reduced-density amorphous InGaZnO<sub>4</sub> (ρ = 4.75 g cm⁻³), In atom (bonded to 5 O; 3.28 Å from the defect) at an O vacancy holding two H (charge +2; as one H on metal and a hydroxyl; the missing O was bonded to 2 In and 1 Ga; nearest metals Ga at 1.7 Å, In at 2.0 Å, In at 2.3 Å, In at 3.6 Å and Zn at 4.6 Å) | r2SCAN meta-GGA (remark: not checked against measurements; a learned potential made the glass; without the cell's charged background, about 0.2 eV higher per unit of positive charge; with the core hole its sign may differ) | initial-state contribution to the In 1s binding energy shift from the average over In atoms in the defect-free film 0.07 eV | initial-state In 1s core-level shift (CLS) from the same atom's binding energy in the pristine structure 0.27 eV
gas-phase oxidative addition Ir(acac)(cod) + H2O → IrH(acac)(cod)(OH), acac: acetylacetonate, cod: 1,5-cyclooctadiene | transition-state theory with Eckart tunneling on PW6B95-D3(BJ)//ωB97X-D3(BJ) (remark: the same calculation in ωB97M-V missed its lab check on rates; may be far slower at low pressure) | log10 of the bimolecular rate constant in cm³/(molecule·s) at 100 °C (high-pressure limit) -34.1 | log10 of the bimolecular rate constant in cm³/(molecule·s) at 200 °C (high-pressure limit) -29.8 | log10 of the bimolecular rate constant in cm³/(molecule·s) at 300 °C (high-pressure limit) -27.0 | log10 of the bimolecular rate constant in cm³/(molecule·s) at 400 °C (high-pressure limit) -24.9
isolated slab with 8 metal-atom layers built from bulk P21/c HfO<sub>2</sub> in the (110) orientation, +1.5% equibiaxial strain, adsorbate-free | r2SCAN+rVV10 (remark: the same calculation in HSE06 missed its lab check; the k-mesh can miss a band edge) | E<sub>vac</sub> − E<sub>VBM</sub>(bulk) averaged over both surfaces 6.14 eV
intermediate of the gas-phase ligand exchange Pt(MeCp)(CH3)3 + AlH3 → PtH(CH3)3 + AlH2(MeCp), in the singlet state, with the new bonds and those yet to be cleaved | ωB97X-D3(BJ) | molar entropy at 298 K and 1 bar referenced to the isolated reactants -166.6 J/(mol K) | r(Pt–Al) for the extra bond linking the two reactants 2.42 Å | Mayer bond order (MBO) of the additional Pt–Al bond linking the reactants 0.52 | r(Pt–H) for the extra bond linking the two reactants 1.75 Å | Mayer bond order (MBO) of the additional Pt–H bond linking the reactants 0.44 | Hirshfeld fragment charge (first reactant) 0.01 e
loss of one I atom from adsorbed Ti(NH)I<sub>2</sub> to the N/Ti-terminated TiN(100) surface, leaving Ti(NH)I* and I* | r2SCAN+rVV10//rev-vdW-DF2 (remark: this method puts whole depositions too far uphill) | ΔE<sub>rxn</sub> (species adsorbed separately) 0.69 eV
asymmetric 40.5° grain boundary (5 -14 3)/(-5 -13 6) (Σ23) in fluorite CoSi2 | r2SCAN meta-GGA (remark: a lower structure may exist; may depend on the cell's size) | distance from the center of the largest interstitial hole to the nearest nucleus 2.46 Å
Al on the Ti site at the (011) twin boundary in C54 TiSi<sub>2</sub>, substituting on the most open Ti site, one solute atom per 1.13 nm², with a the shortest axis and c the longest | r2SCAN meta-GGA (remark: not checked against measurements) | segregation energy relative to a substitutional site in bulk TiSi<sub>2</sub> (negative = favorable segregation) -0.52 eV
non-crystalline In–Ga–Zn oxide with [In]:[Ga]:[Zn] = 1:3:2, 36 Ga atoms, undefected host, quenched structure no. 4 | r2SCAN with semicore states (remark: such values missed their lab check; a learned potential made the glass) | average absolute nuclear quadrupole coupling constant C_Q of ⁷¹Ga across all sites 17.7 MHz | mean absolute ⁷¹Ga C_Q of the 30 GaO4 sites 17.1 MHz | mean absolute ⁷¹Ga C_Q of the 6 GaO5 sites 20.8 MHz
wurtzite AlN co-doped with Ca (33.3% of cation sites) and Ta (16.7% of cation sites), no applied stress, one SQS realization with cell contents Al<sub>24</sub>Ca<sub>16</sub>Ta<sub>8</sub>N<sub>48</sub>, uniformly poled (one domain) | DFT-LDA (remark: the same calculation in r2SCAN+rVV10 missed its lab check; uncertain, as one strain is very soft) | piezoelectric coefficient d<sub>31</sub> -24.1 pm/V | piezoelectric coefficient d<sub>15</sub> -3.7 pm/V
a-Ga<sub>2</sub>O<sub>3</sub>, O atom (bonded to 3 Ga; 3.92 Å from the defect) at interstitial H (charge -1; as H on metal; nearest metals Ga at 1.6 Å, Ga at 1.7 Å, Ga at 2.5 Å, Ga at 2.6 Å and Ga at 3.2 Å) | r2SCAN meta-GGA (remark: not checked against measurements; a learned potential made the glass; usually not the lowest form at this charge; without the cell's charged background, about 0.2 eV higher per unit of positive charge; with the core hole its sign may differ) | initial-state contribution to the O 1s binding energy shift from the average over O atoms in the defect-free film -0.23 eV | initial-state O 1s core-level shift (CLS) from the same atom's binding energy in the pristine structure -0.19 eV
gaseous CdH | ωB97M-V//PBE0-D3(BJ) | multiplicity of the most stable spin state 2
ZrO<sub>2</sub>(-111) (monoclinic, hydroxylated, 4.5 bridging OH/nm²), band of the O-H stretch of OH bonded to Hf and Zr (one mode per cell) at the reacting site after the step O-H* + HfCl4 → O-HfCl3* + HCl, 1.3 nm² per periodic cell | r2SCAN+rVV10 (remark: the product may have lower forms) | avg. bond length (stretching bonds) 0.962 Å | k<sub>∥</sub> (Cartesian, interatomic, along the bond) 49.0 eV/Å²